DFT results

crystal	space group	system	functional	remark	spin-up minus spin-down electron count in the atom's Voronoi cell [electrons]
4H-SiC	-	complex formed by a F atom occupying a C lattice site and a vanadium atom occupying a Si lattice site, 4H polytype, charge +1, spin 3/2, on the hexagonal site of C and the quasi-cubic site of Si, about C1 symmetry, nucleus: Si with 3 C at 1.85 to 1.87 Å, 3.16 Å from the atom with the most spin	DD-PBE0 on HSE06 geometries	this charge is never the stable one; a state with opposed spins is lower; the ground state is unsure	0.410
monoclinic HfO$_2$	P2$_1$/c	Lu–Sn defect pair (Lu$_{\mathrm{Hf}}$–Sn$_{\mathrm{Hf}}$), charge 0, spin 1/2, about C1 symmetry, nucleus: Hf with 7 O at 2.03 to 2.21 Å, 2.21 Å from the atom with the most spin	r2SCAN on HSE06 geometries	-	-0.006
ordered Hf$_{0.5}$Zr$_{0.5}$O$_2$	Pc	Co atom occupying a Hf lattice site (Co$_{\mathrm{Hf}}$), polar orthorhombic phase, Hf and Zr in alternate (001) planes, charge -2, spin 3/2, about C1 symmetry, nucleus: Hf with 7 O at 2.04 to 2.30 Å, 3.71 Å from the atom with the most spin	DD-PBE0 on HSE06 geometries	-	0.002